Simulation summary

Compound, Symmetry, System, Functional, Remark, Result
Sn2AgYS4, P2/m, under uniaxial strain of +1% in the [001] direction, DFT (PBEsol), doubtful, mean electronic dielectric constant ε∞ 13.70; long-wavelength index of refraction (isotropic average) 3.701
ordered PtSe1.5Te0.5, P3m1, under uniaxial strain of +2% in the [1-100] direction, r2SCAN+D3(BJ), -, volume per atom 22 Å3/atom
Zn4SSe3, P-43m, -, DFT (PBEsol), -, volume per atom 22 Å3/atom
PtMgSrGe2, I-4m2, "under biaxial strain of +2.25% in the (001) plane, other dimensions fixed", PET-MAD-S 1.6 (machine-learned potential), -, lowest ω_opt(Γ) (< 0 if imaginary) 51.04 cm^-1